r2SCAN gives Y2PF3 (space group Cmmm) a mean electron mass of 0.91 m_e.